Computed values

Pd-for-S substitution in suspended single-layer penta-PdS2 by HSE06 hybrid DFT (remark: such sites, shapes and spins missed their lab check) -> net spin polarization N_↑ − N_↓ in the 0 charge state 0.0 μB, net spin polarization N_↑ − N_↓ in the -1 charge state 1 μB
the reactant complex of the gas-phase reaction HF + Si(OCH3)(OSiH3)3 → Si(OH)(OSiH3)3 + CH3F, singlet; second reactant: a molecular model of a methoxy group; surface modeled: silica by ωB97M-V//ωB97X-D3(BJ) (remark: not checked against measurements) -> relative enthalpy ΔH at 298 K (isolated reactants taken as zero) -33.7 kJ mol⁻¹
amorphous In-Ga-Zn oxide (In:Ga:Zn = 3:1:1), Ga atom (bonded to 4 O at 1.81 to 1.95 Å), defect-free, quenched sample 4 by r²SCAN with semicore states (remark: such values missed their lab check; a learned potential made the glass) -> nuclear quadrupole coupling constant C_Q of ⁷¹Ga 36.6 MHz
beta-Si3N4, (C_{Si} + v_{N}) complex, lowest formation energy configuration for each q by HSE06 hybrid DFT (remark: not checked against measurements) -> CTL (+3/+1) referenced to the valence band edge, cell volume changed hydrostatically by -1.5% 0.676 eV, CTL (+3/+1) referenced to the valence band edge, cell volume changed hydrostatically by +1.5% 0.882 eV, (+3/+1) charge transition level above the VBM at -2% biaxial strain in the (001) plane 0.463 eV, (+3/+1) charge transition level above the VBM at +2% biaxial strain in the (001) plane 1.125 eV, CTL (+3/+1) from the valence band edge at -1% strain, [100] uniaxial loading, most favourable orientation 0.703 eV, CTL (+3/+1) from the valence band edge at +1% strain, [100] uniaxial loading, most favourable orientation 0.808 eV
two-atom system of uncharged Rb and Pt in free space, zero of energy at infinitely separated atoms, lowest electronic state obtained by scalar-relativistic Hartree-Fock (remark: not checked against measurements) -> energy relative to the separated atoms at R = 0.8 Å 630.9 eV, energy relative to the separated atoms at R = 0.9 Å 386.9 eV, energy relative to the separated atoms at R = 1 Å 239.5 eV
pseudomorphic osmium on iron (110) by DFT (PBEsol) (remark: the same calculation in r2SCAN+rVV10 missed its lab check on wetting; a layer relaxed to another structure in this method) -> differential formation energy per atom of monolayer 1, unstrained bulk metal reference (wetting if negative) 0.82 eV, energy cost per atom of growing monolayer 2 from strain-free bulk metal 1.42 eV, energy cost per atom of growing monolayer 3 from strain-free bulk metal 1.18 eV, change in surface energy on adding the first monolayer, relative to the bulk metal 2.39 J/m^2, adsorption energy per atom of the first monolayer, free-atom reference (positive = exothermic) 8.64 eV, energy of the substrate-capped first monolayer relative to the uncapped overlayer, per film atom 0.34 eV
freestanding (11-20)-oriented α-Ga2O3 (corundum structure, R-3c) film 6 cation layers thick, orientation given in the axes of a 5.0 × 5.0 × 13.4 Å cell, both faces clean by one-shot HSE06 on r²SCAN+rVV10 orbitals and geometries (remark: not checked against measurements) -> surface energy σ (mean of both faces) 1.4 J/m^2, energy relative to the bulk β (C2/m) phase 358.7 meV per cation, energy of the crystal that it was cut from relative to the bulk β (C2/m) phase 72.4 meV per cation
YAg2 (I4/mmm, tetragonal), at the r2SCAN equilibrium geometry by r²SCAN+SOC + Boltzmann transport with a constant relaxation time (remark: the same calculation in r2SCAN missed its lab check on Hall coefficients for a constant mean free path) -> normal Hall coefficient at 295 K (low field along a, negative for n-type conduction) -3.54 ×10⁻¹⁰ m³/C, normal Hall coefficient at 295 K in a weak magnetic field parallel to c (negative for n-type conduction) 1.16 ×10⁻¹⁰ m³/C, direction-averaged ordinary low-field Hall coefficient RH at 295 K (negative for electrons) -1.98 ×10⁻¹⁰ m³/C
O vacancy with 2 added H atoms near the amorphous Al2O3/bixbyite In2O3(001) interface, 4.7 Å inside the bixbyite In2O3 layer, measured from interface 1 by r2SCAN meta-GGA (remark: one site in one model; the passivant doesn't stay bonded at the defect; not checked against measurements) -> binding energy (positive if bound) relative to 2 separate atoms of interstitial H 7.3 Å into the bixbyite In2O3 (Fermi level at the VBM of bixbyite In2O3) -0.98 eV, binding energy (positive if bound) relative to 2 separate atoms of interstitial H 7.3 Å into the bixbyite In2O3 (Fermi level at mid-gap of bixbyite In2O3) -0.98 eV
amorphous SiO2, one Cl2 molecule, at one cell's bottleneck, in a ring of 9 Si and 9 O atoms, centred 2.17 Å from the nearest atom of the undisturbed glass, closest contact Cl to O 2.71 Å by r²SCAN+rVV10 (remark: not checked against measurements; a learned potential made the glass) -> gas permeation barrier, taken as the maximum insertion energy along the easiest path through the glass with respect to the free gas 1.21 eV, ETS − E_min for diffusion (TS: highest point of the easiest path through the glass, min: lowest-energy site) 1.84 eV, ZPE-corrected minus uncorrected permeation barrier 0.04 eV
monoclinic ZrO2, v_{Zr}, M_tot = 1 μ_B at q = -3, M_tot = 0 μ_B at q = -4 by r2SCAN meta-GGA (remark: one charge is never the lowest (negative U); such values missed their lab check) -> energy of the effective phonon mode at charge -3, 1D configuration coordinate for the -3/-4 transition 34 meV, energy released on relaxing charge state -4 from the equilibrium geometry of charge state -3 to its own 1.49 eV, mean number of phonons emitted (Huang–Rhys factor) on relaxing in charge state -4 from the charge -3 geometry 36, energy of the effective phonon mode at charge -4, 1D configuration coordinate for the -3/-4 transition 37 meV, emission linewidth at 0 K for electron capture by the -3 charge state 0.63 eV
reaction Ti(cyclo[CCHCHCHCH])(CH3)2(Cp)* → Ti(CH3)2(Cp)* + cyclo[CCHCHCHCH]* on Si-terminated C54-TiSi2(111) by harmonic transition-state theory on r²SCAN+rVV10//rev-vdW-DF2 (remark: the same calculation in rev-vdW-DF2 missed its lab check on barriers; the path may rise further; only an estimate, as no saddle converged) -> log10 of the forward rate constant in s⁻¹ at 200 °C 2.9, log10 of the forward rate constant in s⁻¹ at 300 °C 4.7, log10 of the forward rate constant in s⁻¹ at 400 °C 5.9